We ran r²SCAN+rVV10 on rescaled rev-vdW-DF2 geometries on a substitutional Al impurity at a lattice site 1.8 Å beneath the (100) surface of Ir (remark: the same calculation in rev-vdW-DF2 missed its lab check on pure metals; the real surface reconstructs, unlike this one) and found that its substitution energy (Al taken from solid Al, Ir returned to solid Ir) is -1.69 eV and its segregation energy (from the like site 3.8 Å deep, negative if this site is favored) is -0.25 eV.
When the etch step (*O)2SnF2 + HCl(g) → (*O)SnClF2 + *OH (HCl breaking the Sn-O back bond; once the site has reacted with 1 HF; Sn in place of the reacting Si atom; the site also has a dative bond to *OH) on α-cristobalite SiO2(101) with 4.9 single silanols per nm² (1.63 nm² cell) is calculated with RPBE//r²SCAN+rVV10 (remark: not checked against measurements; a lower adsorbed state, with the proton already passed, may exist), the adsorption energy before reaction (negative if bound) is -0.08 eV.
We ran rev-vdW-DF2 on dissociation of adsorbed cyclo[C(CH(CH2)2)CHCC(CH3)(O)CHCH] into cyclo[C(CH(CH2)2)CCHC(CH3)(O)CCH]* and H* on Ru(10-15) (remark: this method missed its lab check) and found that its activation barrier from the adsorbed reactant is 0.78 eV.
When Ge–H bond rupture by F⁻(aq) in the Ge model cluster Ge(GeH3)(OH)2–H (3 added explicit waters, c(etchant) = 1 mol/L, associative path instead of the lowest path located) is calculated with ωB97M-V/SMD//B3LYP-D4 (remark: this method missed its lab check; ωB97M-V's barriers for Ge and SiGe are far above those from measured etch rates), the Gibbs energy barrier at 25 °C (largest rise from the reactants or any minimum reached first) is 149.9 kJ/mol.
We ran LAK on r²SCAN geometries on a Ga atom (bonded to 4 O; 2.86 Å from the defect) at an O vacancy (charge +2; the missing O was bonded to 2 In and 1 Ga; nearest metals In at 2.5 Å, In at 2.6 Å, Ga at 2.9 Å, Ga at 3.1 Å and In at 3.5 Å) in amorphous In-Ga oxide (In:Ga = 3:1) (remark: such values missed their lab check; a learned potential made the glass) and found that its quadrupole coupling C_Q of ⁷¹Ga is -9.1 MHz.
We ran PBEsol + Landauer transport on the CsCl-type NiAl Σ3 (111)[1-10] symmetric tilt boundary with Si replacing Al (solute concentration per unit boundary area: 1.76 nm⁻²) (remark: the same calculation in r2SCAN missed its lab check on pure metals' clean boundaries; may not be converged) and found that its specific resistance added to the clean boundary's is 0.030 fΩ m², its specific resistance is 0.710 fΩ m², its mean electron reflection probability is 43.5 % and its Landauer conductance per area is 0.6127 ×10¹⁵ S/m².
When the W/o-Hf0.5Zr0.5O2/W stack in short circuit ((001)-oriented Pca2_1 film, (110)-oriented metal) (8 cation planes thick, ordered alloy, bcc W strained to fit the film, abrupt single-domain model, polarization counted from cubic fluorite, with 1 O removed for each outermost cation at its top interface, polarized toward the top interface, planes counted from the interface that the polarization points away from) is calculated with r²SCAN+rVV10 (remark: not checked against measurements), the out-of-plane polar cation-anion offset in cation plane 2 is 0.23 Å, the out-of-plane polar cation-anion offset in cation plane 3 is 0.24 Å, the out-of-plane polar cation-anion offset in cation plane 4 is 0.24 Å, the out-of-plane polar cation-anion offset in cation plane 5 is 0.24 Å, the out-of-plane polar cation-anion offset in cation plane 6 is 0.24 Å and the out-of-plane polar cation-anion offset in cation plane 7 is 0.23 Å.
When the reaction Zr* + F* + Al(CH3)3(g) → Zr(CH3)* + AlF(CH3)2(g) at a top Zr atom (originally bonded to 6 F) on β-ZrF4(-111) surface (1.80 nm² slab cell) is calculated with HSE06-D3(BJ)//r²SCAN+rVV10 (remark: not checked against measurements), the reaction energy of the ligand's uptake is 0.34 eV.
We ran PBE0-D3(BJ)/SMD//B3LYP-D4 with 12 explicit outer waters on the reaction [RuO(OH)4] + H2O2 ⇌ [RuO(O2)(OH)2(H2O)] + H2O in aqueous solution (ligand, in any protonation state: peroxide) (remark: not checked against measurements, and ωB97M-V/SMD's mean absolute error on binding constants is 1.8 log units; a structure keeps a stray imaginary mode; a ligand is largely a radical, so the oxidation state is only formal) and found that its log10 of the equilibrium constant at 25 °C is 11.2.
When the cleavage of the Si-N bond in Si(NH2)2F-NHSiH3 (Si3N4 cluster model) by aqueous HF in the presence of H3PO4 (reactants plus 3 explicit H2O, preformed etchant complex conc. 1 M, associative mechanism) is calculated with ωB97M-V/SMD//B3LYP-D4 (remark: this method missed its lab check), the Gibbs energy of the reactant complex relative to the separated reactants (25 °C) is 4.5 kJ/mol, the Gibbs energy of the first transition state relative to the separated reactants (Si-F forms, 25 °C) is 18.0 kJ/mol, the Gibbs energy of the first intermediate relative to the separated reactants (adduct, 25 °C) is -54.7 kJ/mol, the Gibbs energy of the second intermediate relative to the separated reactants (adduct, 25 °C) is -69.4 kJ/mol, the Gibbs energy of the third transition state relative to the separated reactants (Si-O forms, 25 °C) is -48.7 kJ/mol and the Gibbs energy of the third intermediate relative to the separated reactants (adduct, 25 °C) is -82.6 kJ/mol.
When tetrakis(dimethylamido)hafnium adsorbed on clean (110) surface of tungsten (in-plane cell area 1.13 nm²) is calculated with r²SCAN+rVV10, the change in the cell's dipole moment on adsorption (positive if its positive end points outward) is 1.14 e Å, the change in work function on adsorption is -1.82 eV, the zero-point correction to the adsorption energy is 0.04 eV and the harmonic entropy of adsorption (250 °C, 1 bar) is -305 J/(mol K).
When a Zn atom (neighbours O at 1.78, 1.79 and 2.34 Å; nearest metal In at 2.96 Å; 2.69 Å from the defect) at an O vacancy (charge +1; the missing O was bonded to 2 In and 1 Zn; nearest metals In at 2.0 Å, In at 2.5 Å, Zn at 2.7 Å, Ga at 3.3 Å and In at 3.6 Å) in amorphous InGaZnO4 of low density (4.75 g/cm³) is calculated with HSE06 on r²SCAN geometries (remark: a learned potential made the glass; this form is never the stable one in HSE06), the net s spin on the atom (in its PAW sphere) is -0.006 electrons, the net p spin on the atom (in its PAW sphere) is 0.009 electrons and the net d spin on the atom (in its PAW sphere) is 0.022 electrons.
We ran RPBE + a Boltzmann size-effect model on Li2PdIn (space group F-43m) (orientation-averaged, single crystal, diffuse surface scattering (p = 0)) (remark: not checked against measurements; its bulk resistivity comes from a calculation that missed its lab check) and found that its square-wire resistivity at 295 K (5 nm wide) is 27.9 μΩ cm, its square-wire resistivity at 295 K (10 nm wide) is 18.6 μΩ cm, its square-wire resistivity at 295 K (20 nm wide) is 13.9 μΩ cm and its square-wire resistivity at 295 K (50 nm wide) is 11.2 μΩ cm.
When the initial uptake of methoxo(methyl)bis(methylcyclopentadienyl)hafnium with no inhibitor on H-passivated Si(100)-2×1 surface (one H per dimer atom) relative to amorphous SiO2 with 4.1 OH groups per nm² (precursor supplied at 10 Pa) is calculated with transition-state theory on rev-vdW-DF2//r²SCAN+rVV10 (no better than guessing on published processes) (remark: this method missed its lab check on sticking probabilities; first steps on ideal surfaces, not a film's selectivity; one patch of a glass that a learned potential made; the reference surface relaxed to a lower form; the slab has a lower form; this approach missed its lab check on selectivity; uptake on H-terminated Si may be too low), the log10 of the uptake rate on H-terminated Si over that on SiO2 (150 °C) is -14.1, the log10 of the uptake rate on H-terminated Si over that on SiO2 (250 °C) is -11.6 and the log10 of the uptake rate on H-terminated Si over that on SiO2 (350 °C) is -9.4.
We ran r²SCAN+rVV10 on wurtzite GaN with Zn on 8.33% of the cation sites and Ti on 8.33% of the cation sites (stress-free, one quasi-random Ga40Zn4Ti4N48 cell, single domain) and found that its clamped-ion piezoelectric constant e33 is -0.96 C/m², its internal-strain part of the piezoelectric constant e33 is 1.86 C/m² and its clamped-ion elastic constant C33 is 440 GPa.
We ran r²SCAN+rVV10 on the reaction Si-O + H2 → Si-H + H-O of one molecule with one Si-O bond in P2O5-SiO2 glass with an atomic ratio Si:P of 8:1 (model composition Si32P4O74) (at the saddle point for breaking one 1.63 Å bond between the attacked Si (bonded to 4 O) and the leaving O (bonded to 2 Si, bond angle 127°), selected for its low transition state) (remark: the glass is a bond-switching model) and found that its Bader charge of the attacked Si is 3.22 e, its Bader charge of the leaving O is -1.53 e, its Bader charge of the molecule's attacking H is -0.53 e and its Bader charge of the transferred H is 0.48 e.
When dimethylaluminum chloride, Me2AlCl, on Ge(110) with a single H atop each top-layer Ge (non-dissociative adsorption, θ = 0.74 nm⁻²) is calculated with RPBE-D3//r²SCAN+rVV10 (remark: not checked against measurements; counts from the monomer, though the vapour can be largely dimers), the adsorption energy (negative if bound) is -0.53 eV.
When interstitial O at the asymmetric 35.4° grain boundary (1 -4 1)/(-11 -4 5) (Σ27) in fcc Cu (site ranked 1 of 91 from the most stable by a learned potential, 1.23 solute atoms per nm²) is calculated with r2SCAN meta-GGA, the shortest O-Cu distance is 1.98 Å, the Bader charge of the O solute is -1.10 e and the Voronoi volume of the O solute is 10.0 Å³.
We ran r2SCAN meta-GGA on Ge on Si's site next to interstitial H in 4H-SiC (space group P63mc) (4H polytype, charge +1, Cs symmetry) and found that its bond length H-C (at the defect) is 1.113 Å and its net spin moment is 0 μB.
When the reaction Ge-H* + BuSH → Ge-SBu* + H2 (BuSH = butanethiol) on Si0.5Ge0.5(100)-2×1 surface with one hydrogen atom bonded to each end of every dimer (in-plane cell area 1.22 nm²) is calculated with r²SCAN+rVV10 (remark: one random arrangement of the alloy), the length of the new S-Ge bond in the product is 2.24 Å.
We ran LAK ΔSCF on r²SCAN geometries on an O atom (neighbours Zn at 1.96 Å (which has 4 O), In at 2.07 Å (5 O), In at 2.08 Å (5 O)) in a-In–Ga–Zn–O with cation ratio In:Ga:Zn = 1:1:4 (undefected host, quenched structure no. 4) (remark: not checked against measurements; a learned potential made the glass) and found that its core-level O 1s binding-energy shift (relative to its element's mean in the defect-free film) is -0.27 eV.
We ran r²SCAN ΔSCF on r²SCAN+rVV10 geometries on a C atom (in C7H10Pt; bonded to 3 H and Pt) of reacted Pt(MeCp)Me3 (split into C7H10Pt (on Co) and 2 × CH3 (on Co)) on bare Co(0001) (coverage 1.19 per nm²) (remark: not checked against measurements; other products may be lower) and found that its core-level C 1s binding-energy shift (relative to C bonded to 3 H and Pt in gaseous Pt(MeCp)Me3, after adding the adsorbate-free surface's work function) is -1.15 eV, its initial-state part of the C 1s shift (relative to C bonded to 3 H and Pt in gaseous Pt(MeCp)Me3, after adding the adsorbate-free surface's work function) is 1.17 eV and its final-state (screening) part of the C 1s shift (relative to C bonded to 3 H and Pt in gaseous Pt(MeCp)Me3, after adding the adsorbate-free surface's work function) is -2.32 eV.
We ran ωB97M-V/C-PCM//B3LYP-D4 on the cleavage of the Hf–O bond by aqueous OH⁻ in the Hf(OH)3-OHf(OH)3 cluster model of HfO2 (1 further explicit water, etchant at 1 mol/L, hydrolysis) (remark: this method missed its lab check; the metal has fewer neighbors than in many solids, so may react far more easily than its film; the metal may hold too few waters; with so few waters the separated reactants lie too high, so the etchant seems too reactive; ωB97M-V's barriers on metals are below measured ones; forms with a further bridge, which can be much lower, were left out) and found that its Gibbs energy barrier at 25 °C (largest rise from the reactants or any minimum reached first) is 77.8 kJ/mol and its log10 of the Eyring rate per bond in s⁻¹ (25 °C, 1 mol/L of etchant) is -0.8.
When SiH3CH3/PtSi(011), Si-terminated, axes b < a < c is calculated with rev-vdW-DF2 (remark: this method missed its lab check on binding energies), the harmonic free energy of adsorption at 10 Pa (200 °C) is 0.74 eV, the harmonic free energy of adsorption at 10 Pa (300 °C) is 0.95 eV and the harmonic free energy of adsorption at 10 Pa (400 °C) is 1.15 eV.
When an F atom (bonded to Ti; accepting an H bond from N; one of 2 alike) of intact adsorbed TiF4 on β-Si3N4(0001) termination carrying 6.0 NH2 + 6.0 NH per nm² (surface concentration Γ = 0.67 nm⁻²) is calculated with PBEsol ΔSCF on r²SCAN+rVV10 geometries (remark: not checked against measurements), the core-level F 1s binding-energy shift (relative to F bonded to Ti in gaseous TiF4) is -3.62 eV.
When the Rb + Re system (two neutral atoms in free space) (lowest state found, impact parameter b = 0, vs. Ecm) is calculated with scalar-relativistic MP2 (remark: not checked against measurements), the distance of closest approach (at 300 eV) is 0.940 Å and the distance of closest approach (at 1000 eV) is 0.694 Å.
We ran transition-state theory on HSE06-D3(BJ)//r²SCAN+rVV10 on the reaction O-H* + MoCl5 → O-MoCl4* + HCl at a full inhibitor layer of butylphosphonic acid (bound by BuPO3H2 + OH* → PC4H10O3* + H2O; 3.3 per nm²), less one molecule per cell, on a-HfO2 (6.7 OH/nm²) (1.19 nm² surface unit cell, gas-phase pressure of 10 Pa) (remark: not checked against measurements; a product has no bond to the surface, and might desorb; from a constrained structure, not a true saddle; one patch of a glass that a learned potential made; with estimated vibrations) and found that its log10 of the reverse rate constant in s⁻¹ (400 °C) is 5.7.
We ran rev-vdW-DF2 on Al(N(CH3)2)3Br adsorbed on a (110)-oriented, aluminum-terminated Al3Ti substrate and found that its shortest bond from adsorbate Al to surface Al is 3.11 Å, its shortest bond from adsorbate N to surface Al is 2.06 Å, its Al-Br bond length within the adsorbate is 2.37 Å, its longest Al-N bond length within the adsorbate is 2.02 Å and its longest C-N bond length within the adsorbate is 1.50 Å.
We ran r²SCAN+rVV10+SOC on substitutional Zn on the Sn site in a freestanding puckered SnSe monolayer (remark: an unsure charge correction; such values missed their lab check) and found that its transition level above valence band (+2/0) is -0.39 eV, its transition level below conduction band (+2/0) is 1.69 eV and its transition level relative to the vacuum level (+2/0) is -5.03 eV.
We ran optB88-vdW//rev-vdW-DF2 on SiI3CH2CHCH2 adsorbed on Si-terminated MnP-type RhSi(011) (axes b < a < c) (remark: the same calculation in rev-vdW-DF2 missed its lab check on binding energies) and found that its harmonic free energy of adsorption at 10 Pa (200 °C) is 0.00 eV, its harmonic free energy of adsorption at 10 Pa (300 °C) is 0.33 eV and its harmonic free energy of adsorption at 10 Pa (400 °C) is 0.65 eV.
When MoCl5 adsorbed on a full inhibitor layer of isopropanol (bound by iPrOH → C3H7O* + ½ H2; 3.9 per nm²) on clean (110) surface of molybdenum (in-plane cell area 1.54 nm²) is calculated with optB88-vdW//r²SCAN+rVV10 (remark: not checked against measurements; the inhibitors move aside, over an unknown barrier), the molecular adsorption energy (negative if bound) is -4.27 eV.
When the B interstitial (B_i) in ζ-Nb2O5 is calculated with r2SCAN meta-GGA (remark: a lower state may be missing), the unpaired electrons (charge +3) is 0.0 and the unpaired electrons (charge +2) is 1.